ScZrIn (P63/mmc), (10-10) surface, 4.3 Å film by r²SCAN => work function 3.47 eV
BaCaMg (#12), Na$_\text{Ca}$, 1 out of 12 by TM => density of states within about 0.4 eV of the Fermi level 1.220 states/eV per atom
Ti$_{4}$Co$_{3}$Pd (#166) by EAM (force field) => elastic constant C44 26.20 GPa, Poisson's ratio (Hill average) 0.412, longitudinal speed of sound in a polycrystal 5.034 km/s, transverse speed of sound in a polycrystal 1.950 km/s, elastic Debye temperature 267.2 K
NiRe$_{2}$O$_{8}$ (#164), nanosheet, 2-layer by rVV10 (remark: doubtful) => mean electron effective mass 4.32 m_e
TiMoTe$_{4}$ (#164), Bi$_\text{Te}$ (site 1 of 4), 1 out of 24 by r²SCAN-L => density of states within about 0.4 eV of the Fermi level 0.426 states/eV per atom
MoPt$_{2}$Si$_{3}$ (#26), W$_\text{Mo}$, 1 out of 4 by PBEsol+DMFT => largest lasting moment of a d shell in the paramagnet 0.061 μB, largest instantaneous moment of a d shell 1.678 μB
CaCoNiGe2 (I-4m2), neutral Ge vacancy, 25-atom cell by HSEsol => density of states within about 0.4 eV of the Fermi level 0.348 states/eV per atom, spin polarisation near the Fermi level 6.57 %, net spin moment of the cell 7.718 μB, largest spin moment on one atom 1.903 μB
WIr, thin (110)-oriented layer, thickness ≈ 8 Å, indexed as {100} in the underlying cubic cell by LDA => work function 5.16 eV
AuAg$_{3}$In$_{8}$ (#221) by r²SCAN+SOC => density of states within about 0.4 eV of the Fermi level 0.345 states/eV per atom
InAl2C (P63/mmc), Zn substituting for In, 1 in 8 by SOGGA (remark: doubtful: it includes the strain energy of another functional's geometry) => substitution energy 0.29 eV
Mn$_{2}$PtNi$_{9}$ (#164), (0001)-oriented surface, 12.3 Å thick layer by PBEsol+DMFT => largest lasting moment of a d shell in the paramagnet 3.951 μB, largest instantaneous moment of a d shell 4.034 μB
InGa$_{3}$P$_{2}$As$_{2}$ (#38), Sn$_\text{As}$, 1 out of 8 by LDA (remark: doubtful) => net spin moment of the cell 0.000 μB, largest spin moment on one atom 0.000 μB
PuRh$_{3}$ (#221), (111)-oriented surface, 4.5 Å thick layer by HSE (remark: doubtful: it includes the strain energy of another functional's geometry) => surface energy 1.38 J/m2
Ba2MgBi2 (Cmc21), (100) surface, 5.0 Å film by GGA-PBEsol => ionization energy 2.79 eV
NaTi$_{2}$O$_{4}$ (#227), neutral V$_\text{Ti}$, supercell size: 28 atoms by GFN1-xTB (tight binding) => density of states within about 0.4 eV of the Fermi level 0.001 states/eV per atom
HfTiZnGa (I-4m2) by GGA-PBEsol => density of states within about 0.2 eV of the Fermi level 0.780 states/eV per atom, mean Fermi velocity 3.380 10⁵ m/s, shear modulus (Hill average) 55.24 GPa, Young's modulus (Hill average) 144.4 GPa, elastic constant C11 185.7 GPa, elastic constant C12 81.07 GPa